First-principles data

Within HSE06 (partly with r2SCAN force constants) + T-matrix and Boltzmann transport, Cu on the Ge site in zinc-blende Ge0.5Si0.5 (ordered host, defect in charge state -1, excluding free-carrier scattering) (remark: the same calculation in r2SCAN missed its lab check on dopants that give free carriers; rough, as it's largely extrapolated to long waves; rough, as its electronic state depends on the k-points; the real, disordered material conducts heat much less well; the force constants are rough) is found to have a lattice thermal conductivity at 300 K for a defect concentration of 1 × 10²¹ cm⁻³ of 8.46 W/m-K.
Within r2SCAN+rVV10//rev-vdW-DF2, the reaction CpH* → (Cp)* + H* on Ni/Si-terminated NiSi(010) (axes b < a < c) (remark: the same calculation in rev-vdW-DF2 missed its lab check) is found to have an Ea from the adsorbed reactant of 0.97 eV and a transition-state level on the energy profile, with the gas-phase reactant as zero of -1.76 eV.